DLPNO-CCSD(T)/CBS//B3LYP-D4 plus ωB97M-V/SMD solvation gives the aqueous reaction Si(OH)3(C≡CH) + H2O → C2H2 + Si(OH)4 (in pure water, 1 M undissociated molecules, continuum solvation only) (remark: checked against only a few measurements) a Gibbs free energy of reaction at 25 °C of -66.9 kJ/mol.
LDA predicts that brookite TiO2 with 4 Al for Ti and 2 O vacancies in 8 formula units (most stable configuration found, fully relaxed cell) (remark: the same calculation in r2SCAN+rVV10 missed its lab check; the rutile cell is probably only metastable; the brookite cell is partly reconstructed; these methods wrongly put other TiO2 phases below rutile; the brookite cell's phonons weren't tested) has an energy relative to rutile of -159.4 meV per formula unit.
r2SCAN predicts that S at the asymmetric 61.9° grain boundary (1 -5 5)/(-7 -1 1) (Σ17) in fluorite CoSi2 (lowest arrangement found, 3.96 solute atoms per nm²) (remark: not checked against measurements; the solute changed the boundary's structure) has an average segregation energy per solute atom relative to the most stable site in bulk CoSi2 (negative if bound) of -3.62 eV.
r2SCAN+rVV10 predicts that non-centrosymmetric orthorhombic ZrO2 (Pca2_1) with a cation-site Y fraction of 12.5%, a compensating O-site vacancy fraction of 3.12% and the dopants filling neighbouring cation sheets one at a time perpendicular to the a direction (stress: 0, cell: Zr28Y4O62, polarization switching: homogeneous, path: via tetragonal) (remark: the polar phase is strongly distorted; includes an atom's hop to another site) has a volume per cation site at the transition state of 34.28 Å3 and a calculated VBM–CBM gap (at the transition state) of 4.36 eV.
RPBE-D3//r2SCAN+rVV10 gives Al(NMe2)3 adsorbed on α-quartz SiO2(0001) with 9.7 geminal silanols per nm² (coverage 0.70 per nm², reacted: AlC6H20N3 (with H2 from the surface, on O)) (remark: the same calculation in r2SCAN+rVV10 missed its lab check; counts from the monomer, though the vapour can be largely dimers; other products may be lower) an adsorption energy with surface reaction, referenced to the gas-phase molecule (exothermic negative) of -2.27 eV.
B3LYP-D4/C-PCM predicts that the third transition state in the aqueous cleavage of the B-O bond of B(OH)2-OH by H2O2 (keeping its O-O bond) (3 further explicit waters, etchant at 1 mol/L, associative path; at this point: B-O breaks) has a B-O bond distance (bond to the leaving group) of 1.936 Å and a magnitude of the imaginary vibrational frequency of 220 cm⁻¹.
PBEsol (partly with r2SCAN force constants) + T-matrix and Boltzmann transport predicts that tin-site yttrium in rutile tin(IV) oxide (P42/mnm) (q = -1, without phonon-carrier scattering, orientational average) (remark: the same calculation in r2SCAN missed its lab check on dopants that give free carriers; the defect's scattering is probably a little low) has a defect density required to reduce the lattice thermal conductivity by 10% at 300 K of 6.6e+19 cm^-3.
r2SCAN+rVV10 predicts that the reaction O-H* + Hf(NEtMe)4 → O-Hf(NEtMe)3* + HNEtMe (first ligand exchange) on hydroxylated bixbyite In2O3(111), with 3.4 bridging OH per nm² (1.78 nm² cell) has a zero-point correction to E_a from the adsorbed state of -0.09 eV, a ΔZPE of the transition state relative to the separated reactants of -0.06 eV, a zero-point vibrational energy (ZPVE) correction to the adsorption energy of the reactant before it reacts of 0.03 eV and a ZPE correction to the reaction energy, separated reactants → separated products of 0.05 eV.